Computed values

crystal, symmetry, functional, elastic constant C44 [GPa], ν (Hill average), polycrystalline longitudinal sound velocity [km/s], isotropic aggregate V_S [km/s], θ_D from the mean sound velocity [K]
cubic TaRuCoZn, No. 216, DFT (PBEsol), 119.3, 0.317, 5.458, 2.824, 396.2
orthorhombic CaMgSb2, No. 59, DFT (PBEsol), 20.36, 0.231, 3.979, 2.354, 260.0
cubic MgZrRhIn, No. 216, DFT (PBEsol), 85.39, 0.330, 4.938, 2.485, 318.9
ScInS2, R-3m, PET-OMAD-S (machine-learned potential), 25.83, 0.264, 4.597, 2.602, 309.5